Simulation summary

| formula | method | result |
|---|---|---|
| a Σ3(111) grain boundary in Cu with S for its roomy atom and its tight atom taken out, in a 7-fold cell | PET-MAD (a learned potential, grain ang: 18, relaxed ang: 14) | average segregation energy per defect -0.231 eV; interfacial energy of the grain boundary 0.318 J/m²; GB excess volume 0.569 Å |
| Mo Σ9(114) GB doped interstitially with S at site 1 (cell enlarged by a factor of 2) | PET-MAD (a learned potential, grain ang: 16, relaxed ang: 12) | average segregation energy per defect -2.39 eV; GB excess volume 0.472 Å |
| Σ7(123) grain boundary in Mo with C at interstitial site 1 | PET-MAD (a learned potential) | average segregation energy per defect -1.54 eV; GB excess volume 0.245 Å |
| Ru (10-11) GB with S at both interstitial site 1 and the small-volume substitutional site | PET-MAD (a learned potential) | average segregation energy per defect -0.394 eV; interfacial energy of the grain boundary -0.56 J/m²; GB excess volume 2.26 Å |